When RbKAuBi (space group Ama2, no. 40) is calculated with HSE06 with spin-orbit coupling, the E$_g$^dir − E$_g$ (HSE06+SOC) is 0.25 eV.